Calculated properties

When the point defect Mo_Si in 3C-SiC [F-43m, cubic] (charge +2) is calculated with r2SCAN + T-matrix (remark: not checked against measurements; the defect's scattering is probably a little low; a weak resonance can come from the cell's size), the resonance frequency for phonon scattering is 5.4 THz.